Relaxed structures from a DFT study of these cases:
- an O vacancy with added H near the interface of Si4O5N2 on Si(001)
- an O vacancy near the interface of Si4O5N2 on Si(001)

They can include metastable forms and reference structures, such as a clean host or a free molecule. Learned potentials proposed many of the starting structures, and made any amorphous part.

A periodic cell (H7N22O53Si154, charge -1), relaxed in r2SCAN:
236
Lattice="11.5491 0 0 0 11.5491 0 -0.5436 -0.5228 28.8671" pbc="T T T"
O 10.956 7.307 0.235
O 0.414 11.371 0.323
O 3.333 11.352 0.337
Si 10.321 11.442 0.509
Si 2.211 3.59 0.628
Si 9.338 3.897 0.628
O 5.196 6.054 0.612
Si 4.977 11.28 0.621
Si 4.617 7.565 0.655
Si 5.237 3.319 0.857
Si 9.494 7.474 1.027
Si 2.309 7.611 0.998
Si 1.871 11.373 1.12
Si 9.577 1.812 1.822
O 5.565 8.093 1.875
Si 1.797 5.552 2.005
Si 9.565 9.607 1.97
Si 5.503 1.477 2.145
Si 5.492 5.269 2.062
Si 1.845 1.856 2.215
Si 9.372 5.558 2.278
Si 5.548 9.692 2.295
Si 1.836 9.438 2.368
Si 7.597 1.737 3.27
Si 11.368 1.873 3.411
Si 11.416 5.583 3.432
Si 7.628 9.673 3.396
Si 3.646 5.578 3.501
Si 7.388 5.632 3.455
Si 11.356 9.469 3.509
Si 3.7 1.743 3.621
Si 3.695 9.584 3.739
Si 7.497 3.659 4.744
Si 7.497 7.637 4.72
Si 7.586 -0.05 4.824
Si 11.36 7.516 4.813
Si 11.37 11.458 4.779
Si 3.697 3.7 4.909
Si 11.384 3.717 4.855
Si 3.696 7.528 4.869
Si 3.636 -0.084 5.045
Si 9.41 7.54 6.136
Si 9.482 -0.104 6.19
Si 1.745 3.686 6.233
Si 5.638 3.673 6.214
Si 9.418 3.703 6.161
Si 1.734 7.542 6.184
Si 5.633 7.565 6.184
Si 5.652 11.431 6.215
Si 1.665 -0.111 6.253
Si 5.64 5.629 7.543
Si 9.413 5.631 7.534
Si 1.7 9.477 7.533
Si 5.604 9.486 7.548
Si 9.439 9.48 7.509
Si 1.715 1.782 7.608
Si 5.615 1.765 7.588
Si 9.452 1.792 7.567
Si 1.736 5.632 7.567
Si 3.668 1.741 8.912
Si 7.527 1.748 8.933
Si 3.687 5.629 8.899
Si 7.523 5.623 8.938
Si 11.346 5.626 8.917
Si 3.636 9.487 8.866
Si 7.526 9.481 8.902
Si 11.348 9.478 8.902
Si 11.357 1.772 8.956
Si 3.666 3.672 10.234
Si 3.644 7.582 10.244
Si -0.189 -0.172 10.308
Si 3.641 -0.182 10.276
Si 7.507 -0.173 10.311
Si -0.188 3.69 10.285
Si 7.505 3.671 10.259
Si -0.189 7.575 10.268
Si 7.514 7.57 10.271
Si 5.545 -0.185 11.65
Si 1.762 3.642 11.616
Si 9.418 3.629 11.6
Si 5.571 3.671 11.598
Si 1.732 7.535 11.646
Si 5.562 7.638 11.6
Si 9.443 7.586 11.62
Si 1.748 -0.195 11.681
Si 9.437 -0.176 11.674
Si 9.456 5.59 12.832
Si 5.512 5.666 12.831
Si 1.73 1.739 13.036
Si 5.52 1.746 12.978
Si 9.415 1.744 13.034
Si 1.738 5.558 12.953
Si 1.782 9.431 13.072
Si 5.589 9.495 13.101
Si 9.424 9.47 13.067
Si 7.486 5.746 14.028
Si -0.236 5.388 14.232
Si 7.428 1.723 14.329
Si 3.676 5.634 14.302
Si -0.201 1.679 14.403
Si 3.649 1.775 14.423
Si -0.176 9.376 14.387
Si 3.688 9.42 14.525
Si 7.524 9.6 14.503
Si 7.292 3.834 15.277
Si -0.146 7.306 15.511
Si 7.5 7.511 15.575
Si 3.58 3.762 15.737
Si -0.203 -0.26 15.762
Si 3.688 -0.137 15.809
Si 11.247 3.556 15.823
Si 3.72 7.426 15.871
Si 7.54 0.002 15.987
Si 9.454 6.985 16.734
Si 9.018 3.781 16.754
Si 5.585 4.407 16.796
Si 1.668 6.785 16.902
Si 1.705 0.126 17.032
H 1.695 1.623 17.032
Si 5.771 6.759 16.962
Si 1.667 4.286 17.067
Si 5.522 -0.08 17.315
Si 9.588 -0.038 17.331
N 9.258 5.345 17.415
O 8.228 2.689 17.773
O 9.198 10.131 18.091
O 1.373 7.711 18.218
O 5.299 10.06 18.192
O 5.983 3.897 18.337
N 9.725 7.564 18.349
O 10.166 1.01 18.482
N 5.581 1.278 18.459
O 6.301 6.925 18.511
Si 6.831 2.539 18.624
O 1.928 3.618 18.551
Si 9.676 5.958 18.946
Si 9.353 8.965 19.23
Si 1.764 -0.172 19.377
O 11.1 5.395 19.475
O 3.392 8.587 19.581
Si 4.393 9.867 19.561
N 3.487 -0.204 19.656
Si 1.788 8.268 19.674
Si 4.468 1.23 19.837
N 0.971 1.378 19.926
Si 7.16 7.039 19.896
N 1.056 9.842 19.944
Si 10.796 1.185 20.003
Si 1.852 2.93 20.035
N 7.828 8.644 19.989
O 7.338 2.298 20.128
N 8.49 5.89 20.15
N 3.413 2.434 20.591
O 1.365 6.991 20.659
Si 10.996 9.812 20.665
O 7.527 -0.319 20.787
O 10.508 -0.188 20.779
Si 0.425 5.626 20.837
O 5.419 9.642 20.787
O 10.101 2.35 20.893
H 6.157 6.845 20.943
O 1.256 4.188 20.973
Si 7.026 9.712 21.049
Si 7.01 1.156 21.259
N 5.326 1.101 21.371
Si 9.033 5.601 21.766
Si 3.848 1.573 22.134
N 10.764 5.858 22.07
O 11.057 9.162 22.128
H 2.875 0.481 22.206
O 8.682 4.088 22.219
Si 9.271 2.584 22.294
O 7.967 1.615 22.478
O 8.096 6.648 22.574
O 7.337 9.239 22.577
H 0.077 9.796 22.692
Si 7.254 7.8 23.326
O 5.665 7.428 23.384
O 10.226 2.347 23.565
O 3.978 2.099 23.67
Si 10.995 6.12 23.779
H 1.204 4.566 23.857
Si 1.074 11.096 24.125
N 0.899 5.399 24.343
O 10.866 7.628 24.339
O 3.282 8.146 24.345
H 7.162 4.345 24.438
O 9.641 5.472 24.437
O 2.648 -0.037 24.607
Si 4.743 7.549 24.709
N 7.868 7.763 24.923
O 0.234 0.724 25.032
Si 3.666 1.118 24.991
Si 10.541 1.718 25.038
N 0.924 9.568 25.137
N 7.163 4.981 25.222
Si 8.448 6.11 25.333
O 4.652 6.073 25.422
Si 11.008 8.814 25.446
O 5.062 0.436 25.467
Si 2.227 8.591 25.528
O 9.821 9.919 25.467
O 9.228 0.953 25.623
N 5.433 8.66 25.831
O 10.812 2.979 26.018
Si 1.4 5.607 25.986
Si 7.115 8.871 26.035
N 7.322 10.59 26.044
O 3.116 2.058 26.187
Si 5.791 5.195 26.207
O 1.837 7.139 26.174
Si 8.954 11.042 26.251
O 2.55 4.571 26.472
Si 6.014 -0.022 26.696
O 3.009 9.39 26.692
N 5.167 3.731 26.856
O 10.957 8.072 26.903
N 8.959 6.235 26.952
Si 3.467 3.373 27.063
N 0.067 5.353 27.058
Si 4.507 9.137 27.178
O 6.579 1.327 27.411
Si -0.387 3.727 27.388
O 6.362 6.087 27.452
Si 10.536 6.618 27.48
O 7.514 8.434 27.56
O 9.249 -0.5 27.857
Si 7.698 6.853 27.949
N 5.146 10.581 27.895
Si 6.147 2.799 27.972
O 0.777 2.887 28.14
O 4.458 7.933 28.25
O 7.51 3.504 28.491
O 10.004 3.731 28.496
H 1.26 7.347 28.509
N 3.234 3.041 28.772

A periodic cell (H7N22O53Si154, charge -1), relaxed in r2SCAN:
236
Lattice="11.5491 0 0 0 11.5491 0 -0.5436 -0.5228 28.8671" pbc="T T T"
O 10.96 7.451 0.167
O 0.421 11.388 0.306
O 3.328 11.362 0.313
Si 10.327 11.457 0.497
Si 2.214 3.633 0.62
Si 9.349 3.942 0.628
O 5.186 6.087 0.588
Si 4.609 7.6 0.623
Si 4.973 11.311 0.608
Si 5.244 3.363 0.858
Si 9.51 7.53 1.003
Si 2.306 7.642 0.991
Si 1.873 11.395 1.114
Si 9.58 1.839 1.798
O 5.593 8.135 1.808
Si 5.495 5.316 2.048
Si 1.798 5.582 2.002
Si 9.562 9.641 1.978
Si 5.501 1.508 2.127
Si 1.846 1.883 2.196
Si 9.386 5.61 2.261
Si 5.553 9.719 2.276
Si 1.834 9.461 2.366
Si 7.599 1.755 3.254
Si 11.368 1.884 3.396
Si 11.419 5.601 3.431
Si 7.397 5.665 3.438
Si 7.623 9.694 3.397
Si 3.65 5.598 3.493
Si 11.355 9.483 3.51
Si 3.698 1.758 3.609
Si 3.702 9.591 3.725
Si 7.499 3.68 4.725
Si 7.494 7.654 4.721
Si 11.369 -0.077 4.775
Si 7.584 -0.03 4.818
Si 11.38 3.725 4.846
Si 11.359 7.528 4.815
Si 3.697 3.713 4.899
Si 3.695 7.54 4.868
Si 3.637 -0.075 5.031
Si 9.406 7.544 6.138
Si 1.667 -0.11 6.242
Si 5.649 -0.112 6.208
Si 9.478 -0.099 6.186
Si 1.743 3.688 6.224
Si 5.639 3.68 6.203
Si 9.414 3.708 6.154
Si 1.733 7.544 6.184
Si 5.631 7.568 6.186
Si 5.636 5.627 7.543
Si 9.408 5.63 7.534
Si 1.696 9.477 7.529
Si 5.599 9.489 7.545
Si 9.433 9.483 7.508
Si 1.711 1.78 7.599
Si 5.612 1.768 7.582
Si 9.444 1.794 7.563
Si 1.732 5.628 7.566
Si 3.661 1.729 8.905
Si 7.52 1.74 8.933
Si 11.352 1.761 8.949
Si 3.681 5.616 8.902
Si 7.517 5.612 8.941
Si 11.341 5.615 8.917
Si 3.631 9.478 8.863
Si 7.519 9.474 8.902
Si 11.343 9.469 8.898
Si 3.656 3.65 10.234
Si 3.635 7.572 10.244
Si 7.498 -0.184 10.314
Si 11.352 -0.185 10.306
Si 7.495 3.658 10.266
Si 11.353 3.672 10.283
Si 7.505 7.56 10.273
Si 11.353 7.564 10.265
Si 3.632 11.354 10.273
Si 1.751 3.613 11.617
Si 5.557 3.637 11.603
Si 9.412 3.601 11.603
Si 1.722 7.518 11.648
Si 5.552 7.618 11.604
Si 9.436 7.568 11.62
Si 5.531 -0.207 11.652
Si 9.43 -0.199 11.675
Si 1.738 11.329 11.681
Si 5.48 5.636 12.823
Si 9.448 5.567 12.827
Si 1.724 5.532 12.945
Si 1.72 1.706 13.04
Si 5.511 1.711 12.996
Si 9.413 1.713 13.043
Si 1.766 9.409 13.084
Si 9.415 9.446 13.072
Si 5.573 9.473 13.109
Si 7.46 5.693 14
Si -0.243 5.357 14.227
Si 7.429 1.657 14.342
Si 3.648 5.608 14.307
Si -0.204 1.63 14.417
Si 3.631 1.739 14.438
Si -0.193 9.347 14.407
Si 3.671 9.397 14.537
Si 7.514 9.563 14.508
Si 7.282 3.78 15.254
Si -0.181 7.268 15.516
Si 7.441 7.454 15.539
Si 3.554 3.733 15.741
Si 3.673 -0.167 15.835
Si 11.247 3.519 15.814
Si -0.203 11.251 15.803
Si 3.668 7.398 15.881
Si 7.563 -0.059 16.028
Si 9.015 3.714 16.724
Si 9.383 6.906 16.678
Si 5.577 4.356 16.771
Si 5.719 6.704 16.937
Si 1.614 6.795 16.951
Si 1.699 0.066 17.088
H 1.678 1.566 17.079
Si 1.644 4.272 17.081
Si 5.527 -0.117 17.32
Si 9.621 -0.089 17.426
N 9.231 5.272 17.39
O 8.232 2.613 17.736
O 1.31 7.759 18.242
O 5.31 10.032 18.206
O 6.003 3.862 18.311
N 9.599 7.509 18.267
O 9.29 10.12 18.261
N 5.594 1.252 18.455
O 1.9 3.565 18.547
O 6.228 6.824 18.494
O 10.186 0.978 18.557
Si 6.846 2.503 18.604
Si 9.635 5.927 18.909
Si 9.259 8.835 19.239
O 11.079 5.41 19.442
Si 1.771 -0.225 19.455
O 3.399 8.55 19.533
Si 4.38 9.843 19.56
N 3.509 -0.207 19.656
Si 1.774 8.29 19.708
Si 4.479 1.216 19.825
Si 7.086 6.981 19.869
N 7.684 8.605 19.906
N 0.989 1.334 19.992
Si 1.837 2.896 20.039
Si 10.815 1.088 20.09
O 7.366 2.285 20.11
N 8.457 5.864 20.132
N 1.147 9.847 20.129
O 10.295 8.78 20.453
N 3.42 2.431 20.585
O 7.51 -0.341 20.747
O 1.393 6.958 20.66
Si 0.42 5.621 20.796
O 5.372 9.644 20.824
O 10.548 -0.258 20.898
O 10.125 2.316 20.924
H 6.112 6.755 20.938
O 1.236 4.172 20.953
Si 6.988 9.694 21.003
Si 7.03 1.139 21.234
N 5.348 1.119 21.364
Si -0.279 9.815 21.366
Si 9.027 5.59 21.735
N 10.759 5.838 22.037
Si 3.884 1.607 22.114
H 2.94 0.495 22.248
O 8.692 4.082 22.235
Si 9.274 2.572 22.289
O 7.978 1.592 22.468
O 7.37 9.238 22.528
O 8.106 6.631 22.579
H 0.931 -0.157 22.968
Si 7.277 7.816 23.291
O 5.687 7.447 23.362
O 4.008 2.168 23.65
O 10.222 2.341 23.584
Si 11.009 6.163 23.716
H 1.278 4.674 23.795
O 10.895 7.728 24.142
N 0.909 5.455 24.322
O 3.296 8.172 24.29
Si 1.152 -0.309 24.401
H 7.151 4.429 24.387
O 9.688 5.554 24.462
O 2.701 0.067 24.701
Si 4.758 7.575 24.675
N 7.883 7.812 24.9
Si 3.741 1.248 25.001
N 0.938 9.639 25.02
O 0.191 0.78 25.14
Si 10.488 1.794 25.08
N 7.178 5.023 25.205
Si 8.455 6.16 25.318
Si 10.982 8.875 25.282
O 4.663 6.105 25.398
O 9.839 10.021 25.362
O 5.112 0.54 25.471
Si 2.242 8.634 25.453
O 9.2 1.016 25.675
N 5.424 8.697 25.799
O 10.786 3.058 26.031
Si 1.4 5.67 25.963
Si 7.106 8.905 26.011
N 7.323 10.624 26.03
O 1.808 7.22 26.12
O 3.123 2.168 26.167
Si 5.806 5.237 26.192
Si 8.953 11.071 26.235
O 2.567 4.67 26.488
O 2.999 9.461 26.611
Si 6.033 0.022 26.705
O 10.934 8.116 26.73
N 5.184 3.777 26.853
N 8.95 6.281 26.94
N 0.068 5.429 27.036
Si 3.479 3.464 27.076
Si 4.487 9.181 27.139
O 6.596 1.358 27.442
Si -0.382 3.81 27.395
O 6.359 6.133 27.439
Si 10.528 6.701 27.42
O 7.499 8.474 27.539
O 9.276 11.013 27.829
Si 7.695 6.898 27.942
N 5.131 10.615 27.867
Si 6.16 2.843 27.979
O 0.793 2.959 28.114
O 4.393 7.967 28.195
O 7.532 3.548 28.474
O 10.025 3.809 28.516
H 1.268 7.376 28.496
N 3.241 3.091 28.769

A periodic cell (H7N22O53Si154, net moment 1 μB), relaxed in r2SCAN:
236
Lattice="11.5491 0 0 0 11.5491 0 -0.5436 -0.5228 28.8671" pbc="T T T"
O 10.961 7.376 0.215
O 0.427 11.378 0.312
O 3.333 11.352 0.319
Si 10.334 11.445 0.515
Si 2.221 3.601 0.642
Si 9.348 3.912 0.639
O 5.186 6.066 0.599
Si 4.609 7.579 0.642
Si 4.976 11.294 0.623
Si 5.251 3.335 0.875
Si 9.505 7.501 1.038
Si 2.308 7.623 1.009
Si 1.879 11.381 1.124
Si 9.584 1.821 1.819
O 5.596 8.118 1.822
Si 1.802 5.561 2.013
Si 9.57 9.626 1.987
Si 5.509 1.486 2.148
Si 5.498 5.295 2.058
Si 1.852 1.863 2.218
Si 9.386 5.577 2.28
Si 5.558 9.703 2.286
Si 1.839 9.45 2.377
Si 7.604 1.745 3.272
Si 11.373 1.878 3.413
Si 11.425 5.591 3.441
Si 7.629 9.687 3.404
Si 3.654 5.588 3.503
Si 7.396 5.65 3.451
Si 11.362 9.48 3.52
Si 3.706 1.75 3.626
Si 3.707 9.587 3.735
Si 7.502 3.672 4.739
Si 7.501 7.648 4.724
Si 11.375 -0.081 4.787
Si 7.591 -0.038 4.83
Si 11.365 7.525 4.82
Si 3.703 3.709 4.91
Si 11.387 3.722 4.858
Si 3.701 7.535 4.873
Si 3.644 -0.081 5.045
Si 9.413 7.548 6.141
Si 5.657 -0.11 6.219
Si 9.486 -0.096 6.196
Si 1.75 3.693 6.233
Si 5.644 3.682 6.214
Si 9.42 3.711 6.162
Si 1.739 7.55 6.187
Si 5.638 7.572 6.188
Si 1.673 -0.105 6.254
Si 5.643 5.636 7.545
Si 9.415 5.638 7.537
Si 1.703 9.483 7.536
Si 9.441 9.487 7.514
Si 1.72 1.788 7.608
Si 5.619 1.774 7.59
Si 9.453 1.801 7.57
Si 1.738 5.639 7.567
Si 5.607 9.493 7.551
Si 3.671 1.748 8.913
Si 7.529 1.755 8.937
Si 3.687 5.636 8.898
Si 7.525 5.628 8.941
Si 11.348 5.632 8.918
Si 3.638 9.492 8.869
Si 7.528 9.486 8.906
Si 11.351 9.483 8.905
Si 11.36 1.778 8.956
Si 3.664 3.679 10.232
Si 3.643 7.587 10.247
Si -0.188 -0.166 10.309
Si 3.641 -0.177 10.275
Si 7.507 -0.167 10.313
Si -0.187 3.696 10.285
Si 7.505 3.677 10.264
Si -0.188 7.58 10.269
Si 7.514 7.575 10.275
Si 1.762 3.647 11.615
Si 9.42 3.635 11.601
Si 5.566 3.677 11.598
Si 1.731 7.539 11.649
Si 5.561 7.64 11.603
Si 9.444 7.59 11.622
Si 1.748 -0.192 11.682
Si 5.543 -0.182 11.65
Si 9.437 -0.172 11.674
Si 9.456 5.596 12.835
Si 5.51 5.669 12.836
Si 1.728 1.742 13.034
Si 9.414 1.748 13.033
Si 5.508 1.752 12.973
Si 1.739 5.561 12.953
Si 1.778 9.435 13.076
Si 5.584 9.498 13.101
Si 9.421 9.473 13.067
Si 7.485 5.749 14.032
Si -0.234 5.392 14.232
Si 7.417 1.737 14.313
Si 3.673 5.636 14.307
Si -0.202 1.683 14.4
Si 3.642 1.775 14.427
Si -0.181 9.381 14.393
Si 3.684 9.418 14.527
Si 7.52 9.603 14.499
Si 7.294 3.836 15.281
Si -0.144 7.309 15.514
Si 7.494 7.516 15.577
Si 3.579 3.761 15.741
Si -0.214 -0.25 15.768
Si 3.678 -0.141 15.815
Si 11.246 3.556 15.821
Si 3.715 7.427 15.879
Si 7.52 0.021 15.962
Si 9.45 6.977 16.721
Si 9.02 3.775 16.76
Si 5.585 4.404 16.797
Si 1.664 6.782 16.913
Si 1.694 0.101 17.044
Si 5.767 6.756 16.964
H 1.69 1.597 17.092
Si 1.663 4.282 17.064
Si 5.519 -0.087 17.309
Si 9.548 -0.041 17.31
N 9.26 5.341 17.419
O 8.248 2.678 17.795
O 9.076 10.088 17.952
O 1.367 7.694 18.248
O 5.295 10.054 18.196
O 5.987 3.888 18.338
N 9.722 7.565 18.338
N 5.587 1.265 18.468
O 6.293 6.917 18.521
O 10.123 0.879 18.578
Si 6.836 2.534 18.627
O 1.908 3.599 18.55
Si 9.682 5.966 18.941
Si 9.308 8.997 19.14
Si 1.76 -0.197 19.389
O 11.106 5.401 19.477
O 3.394 8.576 19.604
Si 4.398 9.855 19.564
N 3.482 -0.22 19.673
Si 1.795 8.24 19.698
Si 4.468 1.213 19.83
N 0.963 1.352 19.948
Si 7.165 7.043 19.891
Si 1.842 2.909 20.026
N 7.826 8.652 19.972
N 1.057 9.813 20.017
Si 10.791 1.136 20.063
O 7.325 2.306 20.143
N 8.5 5.899 20.153
N 3.408 2.421 20.584
Si 10.945 9.798 20.583
O 1.381 6.967 20.697
O 7.537 -0.312 20.788
Si 0.433 5.599 20.836
O 5.425 9.645 20.794
O 10.582 -0.206 20.946
O 10.086 2.325 20.916
O 1.254 4.16 20.977
H 6.183 6.855 20.959
Si 7.034 9.715 21.038
Si 7 1.155 21.262
N 5.316 1.086 21.377
Si 9.039 5.602 21.759
O 10.711 8.83 21.845
Si 3.848 1.59 22.118
N 10.777 5.808 22.078
H 2.854 0.513 22.236
O 8.67 4.098 22.237
Si 9.241 2.589 22.297
O 7.945 1.618 22.495
O 8.134 6.649 22.6
H -0.274 8.71 22.615
O 7.357 9.245 22.568
Si 7.284 7.813 23.321
O 5.698 7.424 23.382
O 10.206 2.359 23.573
O 3.991 2.13 23.656
H 1.274 4.603 23.841
Si 11.018 6.099 23.767
O 10.947 7.683 24.202
O 3.299 8.132 24.307
Si 1.157 -0.401 24.356
H 7.146 4.411 24.402
N 0.919 5.4 24.353
O 9.682 5.526 24.494
O 2.697 0.016 24.656
Si 4.767 7.543 24.697
N 7.894 7.792 24.927
O 0.204 0.749 25.003
Si 3.734 1.201 25.004
Si 10.498 1.765 25.048
N 0.94 9.573 25.053
N 7.173 5 25.222
O 4.661 6.074 25.415
Si 8.447 6.134 25.352
Si 10.99 8.817 25.383
O 9.857 9.968 25.41
O 5.103 0.487 25.468
Si 2.259 8.576 25.488
O 9.229 0.966 25.647
N 5.428 8.671 25.817
O 10.834 2.993 26.027
Si 1.408 5.616 25.998
Si 7.109 8.879 26.039
N 7.331 10.597 26.042
O 1.819 7.167 26.15
O 3.121 2.109 26.18
Si 5.802 5.205 26.215
Si 8.959 11.043 26.254
O 2.571 4.612 26.501
O 3.004 9.431 26.627
Si 6.033 -0.006 26.711
O 10.949 8.061 26.81
N 5.183 3.739 26.862
N 8.948 6.251 26.97
Si 3.483 3.408 27.093
N 0.068 5.372 27.057
Si 4.495 9.157 27.162
O 6.599 1.335 27.432
Si -0.372 3.746 27.407
O 6.359 6.106 27.454
Si 10.528 6.631 27.474
O 7.5 8.448 27.564
O 9.281 11.014 27.843
N 5.136 10.594 27.878
Si 6.162 2.812 27.992
Si 7.691 6.87 27.974
O 0.799 2.906 28.137
O 4.397 7.94 28.209
O 7.528 3.524 28.488
O 10.014 3.747 28.5
H 1.264 7.355 28.515
N 3.246 3.05 28.784

A periodic cell (H7N22O53Si154, charge +1), relaxed in r2SCAN:
236
Lattice="11.5491 0 0 0 11.5491 0 -0.5436 -0.5228 28.8671" pbc="T T T"
O 10.91 7.291 0.119
O 0.393 11.345 0.287
O 3.291 11.309 0.31
Si 9.303 3.812 0.499
Si 10.3 11.403 0.505
O 5.13 6.022 0.569
Si 4.555 7.534 0.633
Si 4.933 11.249 0.617
Si 2.187 3.562 0.681
Si 5.172 3.275 0.818
Si 9.477 7.441 0.989
Si 2.263 7.581 1.019
Si 1.839 11.345 1.118
Si 9.563 1.783 1.795
O 5.573 8.077 1.784
Si 5.47 5.235 2.013
Si 1.801 5.525 2.04
Si 9.558 9.566 1.961
Si 5.479 1.452 2.127
Si 1.839 1.817 2.24
Si 9.409 5.489 2.178
Si 5.54 9.657 2.267
Si 1.815 9.419 2.379
Si 7.584 1.714 3.251
Si 11.35 1.852 3.408
Si 11.405 5.549 3.426
Si 7.411 5.587 3.376
Si 7.618 9.641 3.383
Si 3.665 5.558 3.506
Si 11.34 9.447 3.519
Si 3.7 1.715 3.635
Si 3.697 9.556 3.728
Si 7.501 3.646 4.721
Si 7.509 7.591 4.686
Si 7.587 -0.073 4.81
Si 11.356 7.489 4.813
Si 11.363 11.443 4.784
Si 3.706 3.682 4.914
Si 11.379 3.695 4.859
Si 3.707 7.508 4.874
Si 3.649 11.435 5.049
Si 9.408 7.526 6.135
Si 9.477 -0.109 6.193
Si 1.751 3.68 6.235
Si 5.652 3.671 6.212
Si 9.415 3.698 6.16
Si 1.741 7.528 6.185
Si 5.653 7.548 6.178
Si 5.665 11.422 6.22
Si 1.673 11.43 6.251
Si 9.421 5.626 7.543
Si 1.714 9.471 7.535
Si 5.629 9.476 7.549
Si 9.447 9.475 7.51
Si 1.732 1.778 7.612
Si 5.634 1.766 7.592
Si 9.457 1.792 7.571
Si 1.75 5.625 7.58
Si 5.655 5.624 7.555
Si 3.688 1.756 8.923
Si 7.542 1.762 8.949
Si 3.704 5.634 8.921
Si 11.359 5.632 8.928
Si 3.657 9.494 8.87
Si 7.544 9.49 8.915
Si 11.362 9.485 8.905
Si 11.37 1.781 8.958
Si 7.538 5.63 8.957
Si -0.168 -0.159 10.313
Si 3.668 -0.167 10.284
Si 7.531 -0.157 10.326
Si -0.169 3.697 10.298
Si 3.693 3.679 10.269
Si 7.527 3.683 10.287
Si -0.168 7.588 10.277
Si 3.667 7.599 10.261
Si 7.538 7.585 10.289
Si 9.446 3.65 11.627
Si 1.776 3.665 11.643
Si 5.604 3.69 11.645
Si 9.471 7.612 11.637
Si 5.59 7.664 11.62
Si 1.771 -0.165 11.689
Si 5.571 -0.155 11.669
Si 9.465 -0.149 11.688
Si 1.753 7.568 11.664
Si 9.49 5.621 12.853
Si 5.549 5.702 12.866
Si 5.566 1.76 13.033
Si 1.765 5.595 12.971
Si 1.753 1.761 13.067
Si 9.452 1.765 13.066
Si 1.807 9.475 13.091
Si 5.62 9.531 13.12
Si 9.458 9.504 13.084
Si 7.531 5.783 14.062
Si -0.203 5.457 14.262
Si 3.701 5.68 14.323
Si 7.49 1.73 14.395
Si -0.149 9.439 14.419
Si -0.175 1.724 14.455
Si 3.674 1.822 14.456
Si 3.718 9.469 14.538
Si 7.565 9.627 14.522
Si 7.339 3.862 15.302
Si -0.112 7.383 15.546
Si 7.546 7.561 15.612
Si -0.186 -0.213 15.843
Si 3.736 -0.095 15.838
Si -0.249 3.631 15.846
Si 3.624 3.818 15.77
Si 3.742 7.485 15.884
Si 7.623 -0.014 16.07
Si 9.082 3.871 16.757
Si 5.641 4.454 16.82
Si 9.508 7.107 16.801
Si 1.696 6.903 16.948
Si 5.787 6.811 16.955
Si 1.749 0.161 17.062
H 1.741 1.659 17.137
Si 1.713 4.39 17.08
Si 5.588 -0.038 17.322
N 9.292 5.444 17.419
Si 9.668 -0.061 17.513
O 8.351 2.762 17.817
O 5.368 10.115 18.229
O 1.379 7.879 18.256
O 6.073 3.958 18.368
N 5.674 1.346 18.451
O 6.274 7.01 18.519
N 9.814 7.632 18.462
O 9.481 10.209 18.492
Si 6.932 2.604 18.623
O 1.977 3.715 18.573
O 10.215 1.016 18.7
Si 9.703 5.998 18.957
Si 1.854 -0.06 19.4
O 11.128 5.406 19.469
Si 9.41 8.928 19.468
N 3.569 -0.097 19.636
O 3.422 8.674 19.61
Si 4.442 9.944 19.571
Si 1.819 8.369 19.718
Si 4.555 1.326 19.799
Si 7.128 7.068 19.893
N 1.054 1.497 20.012
Si 10.902 1.387 20.098
O 7.427 2.317 20.135
Si 1.947 3.063 20.052
N 8.469 5.918 20.117
N 7.821 8.659 20.055
N 1.205 9.997 20.166
N 3.497 2.53 20.585
O 1.332 7.106 20.706
O 7.599 -0.297 20.838
Si 0.429 5.691 20.826
O 10.375 9.104 20.833
O 5.431 9.722 20.829
H 6.136 6.836 20.942
O 10.141 2.494 20.987
O 1.332 4.301 21.004
Si 7.033 9.749 21.095
Si 7.047 1.181 21.249
O 10.737 0.065 21.263
N 5.372 1.152 21.358
Si 0.035 10.053 21.434
Si 8.982 5.671 21.724
N 10.718 5.848 22.019
H 2.9 0.514 22.076
Si 3.882 1.608 22.08
H 10.645 0.436 22.162
O 8.541 4.194 22.228
Si 9.178 2.734 22.312
O 7.981 1.653 22.49
O 8.096 6.735 22.552
O 7.318 9.298 22.636
Si 7.216 7.835 23.331
O 5.631 7.438 23.354
O 3.918 2.041 23.648
O 10.105 2.526 23.606
H 1.319 4.844 23.661
Si 10.922 6.152 23.706
O 10.73 7.753 23.99
Si 0.984 10.832 24.02
O -0.106 0.471 24.25
H 7.017 4.404 24.309
N 0.827 5.466 24.288
O 3.206 8.077 24.293
O 2.433 -0.045 24.352
O 9.617 5.534 24.461
Si 4.69 7.511 24.671
Si 3.544 1.035 24.915
Si 10.487 1.643 24.903
N 7.81 7.751 24.932
N 0.841 9.448 24.999
N 7.074 4.95 25.157
Si 8.346 6.081 25.32
Si 10.855 8.732 25.286
O 4.87 0.245 25.399
O 4.574 6.027 25.352
O 9.77 9.913 25.415
Si 2.171 8.482 25.494
O 9.241 0.905 25.613
N 5.34 8.625 25.808
O -0.373 2.65 25.944
Si 1.324 5.535 25.944
Si 7.021 8.831 26.044
N 7.25 10.555 26.015
O 2.998 1.941 26.134
Si 5.7 5.145 26.162
O 1.791 7.068 26.19
Si 8.88 11.002 26.252
O 2.45 4.459 26.374
Si 5.899 -0.082 26.639
O 10.87 7.868 26.641
O 2.907 9.397 26.592
N 5.066 3.672 26.781
N 8.834 6.148 26.939
Si 3.376 3.283 27.014
N -0.038 5.212 26.955
Si 4.395 9.113 27.149
O 6.461 1.304 27.265
Si -0.392 3.556 27.301
O 6.264 6.042 27.404
Si 10.433 6.481 27.391
O 7.419 8.382 27.557
O 9.215 10.982 27.834
Si 6.046 2.749 27.919
N 5.059 10.541 27.858
Si 7.598 6.794 27.954
O 9.799 3.47 28.133
O 4.298 7.891 28.183
O 0.68 2.841 28.253
O 7.382 3.454 28.492
H 1.2 7.282 28.526
N 3.164 2.985 28.724
